Computed values

crystal  symmetry  functional  remark  highest phonon wavenumber at q = 0 (without LO–TO splitting) [cm⁻¹]
orthorhombic AlB5P6  Amm2, no. 38  GFN1-xTB (tight binding)  without LO-TO splitting  992
trigonal GeHfCSn  P3m1, no. 156  PET-OMAD-S (machine-learned potential)  without LO-TO splitting  655
K2ZrWS6  P4/mmm  PET-MAD-S 1.6 (machine-learned potential)  without LO-TO splitting  416
Y2ScGaN4  I4/mmm  PBE  without LO-TO splitting  545